DFT results

We ran B3LYP on pyrite-type MnSe₂ (r²SCAN-relaxed geometry) and found that its calculated band gap is 1.95 eV.
We ran HSE on stannite Cu₂CoSnS₄ and found that its calculated band gap is 1.70 eV.
When the barium indium selenide Ba₂In₂Se₅ [Pbca, orthorhombic] is calculated with HSE, the calculated band gap is 2.37 eV.
When rhombohedral SbI₃ [R3̄, rhombohedral] is calculated with HSE06, corrected for spin-orbit coupling, the calculated band gap is 2.64 eV. Measurements on it find a band gap of 2.2 eV.